ωB97M-V//r²SCAN+rVV10 gives the ligand transfer F* + HBr → Br* + HF, which hands Br to a top Hf atom (originally bonded to 5 F and 3 O) on fluorinated monoclinic HfO₂(1̄11) surface at a F coverage of 18.3 nm⁻² (1.31 nm² cell) (remark: not checked against measurements; a surface atom is also pulled from its site; other bonds change too; the starting site has a lower form; the surface is metastable, as it has a lower form) a reaction energy before product desorption, relative to the separated reactants of 0.22 eV.

CCSD(T)//ωB97X-D3(BJ) predicts that the gas-phase protolysis WCl3I3 + HI → WCl2I4 + HCl (remark: the same calculation in ωB97M-V missed its lab check on transition metals' reaction enthalpies) has a ΔH_rxn at 298 K of -5.1 kJ/mol.